Calculated properties

amorphous Ga2O3, Ga atom (bonded to 5 O; to 4 O without the defect; 3.81 Å from the defect) at an O vacancy holding two H (charge 0; as two H on metals; the missing O was bonded to 3 Ga; nearest metals Ga at 1.7 Å, Ga at 2.1 Å, Ga at 2.9 Å, Ga at 3.2 Å and Ga at 3.5 Å)
functional: HSE06 on r2SCAN geometries
remark: such values missed their lab check; a learned potential made the glass
C_Q (e²qQ/h) of ⁷¹Ga: -27.6 MHz

CuI on CH3-covered, Al-terminated θ-CuAl2(001) (CH3 coverage 6.8 nm⁻²), periodic surface cell of 1.46 square nanometres
functional: rev-vdW-DF2
remark: this method missed its lab check on clean surfaces; the surface itself rearranges; the layer rearranges into a higher form than its reference, and a lower one may exist
surface binding energy of the adsorbate, Eb (negative if bound): -2.86 eV
shift in adsorption energy vs. the clean surface (positive if weaker): 0.33 eV

gas-phase proton-transfer reaction MoCl4F + HF → MoCl3F2 + HCl
functional: PW6B95-D3(BJ)//ωB97X-D3(BJ)
remark: the same calculation in ωB97M-V missed its lab check on activation energies
Δ‡H at 298 K (doublet PES, referenced to separated reactants): 14.1 kJ mol⁻¹

entrance-channel complex of the gas-phase TiF4 + CH3CH2OH → Ti(CH3CH2O)F3 + HF protolysis, singlet spin state
functional: ωB97M-V//ωB97X-D3(BJ)
remark: not checked against measurements
enthalpy change from the free reactants at 298 K: -61.5 kJ mol⁻¹

reactant complex of the gas-phase oxidative addition Ir(C2H4)(acac) + SiH2Cl2 → IrH(SiHCl2)(C2H4)(acac), singlet; acac: acetylacetonate
functional: ωB97X-D3(BJ)
Si–H separation for the bond that undergoes scission in the reaction: 1.48 Å
MBO(Si–H) for the bond broken during the reaction: 0.94
iridium–silicon distance for the bond that the reaction forms: 2.28 Å
bond order (Mayer) of the Ir–Si bond formed on going from reactants to products: 0.98
iridium–hydrogen distance for the bond that the reaction forms: 3.11 Å
bond order (Mayer) of the Ir–H bond formed on going from reactants to products: 0.00

amorphous In-Ga-Zn oxide (In:Ga:Zn = 1:4:1), H atom (of a hydroxyl; nearest O at 0.989 and 1.72 Å; its O has Ga at 1.91 Å (which has 4 O), Zn at 2.19 Å (4 O), In at 2.37 Å (6 O)) at interstitial H (charge +1; as a hydroxyl; nearest metals Ga at 2.3 Å, Zn at 2.3 Å, Ga at 2.4 Å, Ga at 2.5 Å and In at 2.8 Å)
functional: LAK on r2SCAN geometries
remark: such values missed their lab check, which had only other elements; a learned potential made the glass
²H quadrupole coupling constant C_Q: 0.213 MHz
electric-field-gradient (EFG) asymmetry η: 0.04

InGaZnO4 [No. 10], antisite gallium on the zinc sublattice paired with a vacancy on the indium sublattice, with an ordered cation distribution, In sublattice site surrounded by 6 O at 2.19 Å on average, net spin moment 1 μB when the charge is +1 and 2 μB when it is 0, in a metastable geometry when it is +1
functional: DD-r2SCAN
remark: may be a broken-symmetry spin state; one charge is never the lowest (negative U); the same atoms are lower as another defect; such barriers missed their lab check, and real ones can be far lower
height of the crossing point above the initial-state minimum in the configuration coordinate diagram, hole capture at q = 0: 0.00 eV
hole capture barrier from Marcus theory (initial charge state 0): 0.01 eV

hydroxyl-covered (0001) face of alpha-Al2O3 bearing 15.3 bridged OH groups per square nanometre, surface O atom (bonded to H and 2 Al, and to Zr of the adsorbate; donating 2 H bonds to O; level with the adsorbate-free surface's top heavy atom) beside the adsorbed product of the step O-H* + Zr(NEtMe)4 → O-Zr(NEtMe)3* + HNEtMe, adsorbed at a surface density of 0.73 × 10¹⁴ per cm²
functional: HSE06 ΔSCF on r2SCAN+rVV10 geometries
remark: its lab check passed, but had no case like this; the product may have lower forms
EB(O 1s) (adsorbate-free surface E_vac = 0, calibrated to one experimental line): 535.53 eV
O 1s CLS relative to the substrate component: 1.38 eV

Al(CH3CH(CH2)CH3)2(MeCp) adsorbed on Al-terminated D023-ZrAl3(110)
functional: rev-vdW-DF2
remark: this method missed its lab check on binding energies
harmonic Gibbs free energy of adsorption at 10 Pa and 200 °C: 0.18 eV
harmonic Gibbs free energy of adsorption at 10 Pa and 300 °C: 0.50 eV
harmonic Gibbs free energy of adsorption at 10 Pa and 400 °C: 0.81 eV

atomic H adsorbed on Rh(211) precovered with 2.2 hfac per nm², 1.78 nm² cell, hfac: hexafluoroacetylacetonate
functional: rev-vdW-DF2
remark: the layer rearranges into a lower form than its reference; the search may have missed a lower arrangement of the layer
minimum bond length from adsorbed-species hydrogen to surface rhodium: 1.71 Å

otherwise H-passivated Ge(001)-2×1 surface, reaction SiHCl3(g) → SiHCl2* + Cl* (dissociative adsorption; SiHCl2 goes to the Ge atom and Cl to the Ga atom) at the two atoms of one dimer (bare Ge and bare Ga), 2.56 nm² simulation cell
functional: r2SCAN+rVV10
R(Si-Ge) in the transition-state geometry, new bond: 2.68 Å
R(Cl-Ga) in the transition-state geometry, new bond: 2.45 Å
R(Si-Cl) in the transition-state geometry, bond broken: 2.26 Å
lower bound on the size of the imaginary frequency along the reaction coordinate at the TS: 72 1/cm

complex of one oxygen vacancy and 2 fluorine atoms near the a-La2O3/a-SiO2 interface, z = 0.5 Å into amorphous La2O3, with z = 0 at interface 1
functional: DFT (r2SCAN)
remark: one site in one model; not checked against measurements
energy gained by binding 2 separate interstitial F atoms from 4.8 Å into a-SiO2 (positive if bound), EF at the middle of the a-La2O3 band gap: 4.85 eV
EB (bound if positive) relative to 2 separate interstitial F atoms at 4.8 Å in a-SiO2, for EF = E_CBM(a-La2O3): 2.77 eV

SrTiO3 in the amorphous state, reaction Sr-O + H2 → Sr-H + H-O of one molecule with one Sr-O bond, bond length 2.48 Å (representative site), attacked Sr bonded to 6 O, leaving O bonded to 1 Ti and 3 Sr, angles to the bond 99°, 110° and 149°, prior to molecule arrival
functional: r2SCAN+rVV10
remark: a learned potential made the glass
net Bader charge of the strontium atom under attack: 1.61 e
net Bader charge on the departing O: -1.30 e

organosilicate glass (SiCOH) with CH3/Si = 1 (Si22C22O33H66 model), reaction Si-CH3 + CH3OH → Si-OCH3 + CH4 of one molecule with one Si-CH3 bond, one site picked for a low-lying TS, d(Si–C) = 1.85 Å, attacked Si bound to 2 O + 2 C, leaving C to 3 H + 1 Si, ∠Si–C–X = 111°, 111°, 112°
functional: PBE0-D3(BJ) on r2SCAN+rVV10 geometries
remark: the same calculation in r2SCAN+rVV10 missed its lab check on reaction energies; the glass is a bond-switching model
reaction energy E_rxn (w.r.t. the isolated molecule and bare glass, by-product outgassed, negative if downhill): -1.19 eV

the gas-phase ligand exchange Hf(N(CH3)2)4 + Al(CH3)3 → Hf(N(CH3)2)3(CH3) + Al(N(CH3)2)(CH3)2
functional: collision-limit rate theory on PBE0-D3(BJ)//ωB97X-D3(BJ)
remark: not checked against measurements; no saddle was found, and the real rate may be far lower; one step's saddle wasn't found in DFT; the pair may be trapped as a complex
log10 of an upper bound on the high-pressure-limit rate coefficient in cm³ molecule⁻¹ s⁻¹ at 100 °C: -10.7
log10 of an upper bound on the high-pressure-limit rate coefficient in cm³ molecule⁻¹ s⁻¹ at 200 °C: -10.4
log10 of an upper bound on the high-pressure-limit rate coefficient in cm³ molecule⁻¹ s⁻¹ at 300 °C: -10.2
log10 of an upper bound on the high-pressure-limit rate coefficient in cm³ molecule⁻¹ s⁻¹ at 400 °C: -10.0

gas-phase reaction WOF4(AsH3) → WOF4 + AsH3
functional: a collision-limit estimate on ωB97M-V//PBE0-D3(BJ)
remark: not checked against measurements; at the collision or kT/h limit
upper-bound log10 k(p→∞) at 200 °C, with k in s⁻¹: 13.0

Mn diffusion along the coherent interface of Cu(111) with two sheets of h-BN, lattices matched 1:1 by surface cells, in-plane rotation 0°, BN lattice strained to fit by 0.7% and 0.7%
functional: r2SCAN+rVV10
remark: the same calculation in r2SCAN missed its lab check; an idealized interface
Q = E_f + Em along [-101] (E_f = 0 if no defect must form): 1.64 eV
Q = E_f + Em along [1-21] (E_f = 0 if no defect must form): 1.64 eV
activation energy in the easiest direction minus the bulk value: -0.37 eV
activation energy of the triple product sδD_gb minus that of bulk diffusion (easiest direction): -0.46 eV

AlN, germanium-on-aluminum substitution paired with a titanium-on-aluminum substitution, charge -1, spin 1/2, about Cs symmetry, nucleus: Al with 4 N at 1.80 to 1.91 Å, 3.05 Å from the atom with the most spin, mean of 2 alike
functional: r2SCAN on HSE06 geometries
remark: the isotropic part lacks core polarization
isotropic ²⁷Al HFCC: -1.33 MHz
²⁷Al anisotropic hyperfine constant b (A∥ = a + 2b): 0.52 MHz

the reaction Ru(C6H6)(chd)(g) + 8 H2(g) → Ru(s) + C6H6(g) + 6 CH4(g), chd: 1,3-cyclohexadiene
functional: ωB97M-V with measured sublimation enthalpies
remark: this method missed its lab check
ΔHr at 298 K: -7.24 eV

[WO2(C3H3O4)2(OH)]⁻ in aqueous solution, distorted octahedral, singlet, ligand bound by 3 carboxyl O, protonated at carboxyl O ×2; ligand, in any protonation state: malonate
functional: ωB97M-V/SMD//B3LYP-D4 with no outer waters
intrinsic atomic orbital (IAO) charge of the W atom: 2.04 e
mean intrinsic atomic orbital charge per malonate ligand: -0.58 e
hydroxide ligand IAO charge: -0.43 e
average partial charge on an oxo oxygen atom from intrinsic atomic orbital analysis: -0.72 e
q_IAO(most positive H): 0.443 e

isolated slab with 8 metal-atom layers built from bulk ferroelectric Pca21 Hf0.5Zr0.5O2 in the (011) orientation, polar c axis, alternating Hf and Zr planes, 1×2 supercell, 3 OH⁻ adsorbed on the positive surface and 3 H⁺ on the negative surface per 75 Å² cell
functional: r2SCAN+rVV10
remark: not checked against measurements; includes the effect of the field from its faces' net charge; it may have no barrier to the lower form; only metastable
half the slab's total excess 2D stress along the 5.25 Å lattice vector (tensile positive): -0.77 N/m
half the slab's total excess 2D stress perpendicular to the 5.25 Å lattice vector (tensile positive): 4.04 N/m
excess shear stress abs(σ12) per slab surface (axis 1 along the 5.25 Å lattice vector): 0.10 N/m

interstitially incorporated Ni in amorphous LaAlO3, q = +3, EF = Eg/2 above the VBM, average of the lowest-energy sites of all cells
functional: PBEsol on r2SCAN geometries
remark: not checked against measurements; a learned potential made the glass
E_sol (ref. bulk Ni): 2.98 eV
solution energy referenced to the isolated Ni atom: -2.48 eV

R3c-LiNbO3, 180° wall on (11-20), Y wall, (0001) biaxial strain ε = -2%
functional: DFT (PBEsol)
wall thickness 2ξ for a tanh profile: 2.5 Å

splitting of surface-bound WCl into surface-bound W and Cl on (112)-oriented, Si-terminated tetragonal WSi2 predosed with iodine to a surface density of 4.8 atoms/nm², periodic surface cell of 1.24 square nanometres
functional: harmonic transition-state theory on RPBE//rev-vdW-DF2
remark: the saddle has no imaginary mode on a rigid slab; the surface itself rearranges; the layer rearranges into a higher form than its reference, and a lower one may exist
lg(k_fwd/s⁻¹) at 200 °C: 7.1
lg(k_fwd/s⁻¹) at 300 °C: 8.0
lg(k_fwd/s⁻¹) at 400 °C: 8.7